DFT results

At the r2SCAN ΔSCF on r2SCAN+rVV10 geometries level, a surface Ti atom (bonded to 5 N, and to Cl of the adsorbate; level with the adsorbate-free surface's top heavy atom; one of 3 alike) beside reacted GaCl3 (split into ClGa (on Ti) and 2 × Cl (on Ti)) on bare, unpassivated (100) TiN (surface coverage 0.86 nm⁻²) (remark: its lab check passed, but had no case like this; its calibration, in a metal, may not carry over; other products may be lower) shows a binding energy of the Ti 2p3/2 photoemission line (zero at the Fermi level, calibrated using one measured line) of 455.13 eV.
According to PBEsol ΔSCF on r2SCAN+rVV10 geometries, a surface Ti atom (bonded to 5 O, and to S of the adsorbate; 0.8 Å below the adsorbate-free surface's top heavy atom) beside intact adsorbed BuSH on bare TiO₂ anatase (101) surface (surface coverage 0.86 nm⁻²) (remark: its lab check passed, but had no case like this; its calibration, in a metal, may not carry over; less sure for a transition metal in a compound) has a Ti 2p3/2 BE (vs. E_vac of the adsorbate-free surface, one-point calibration to experiment) of 462.84 eV.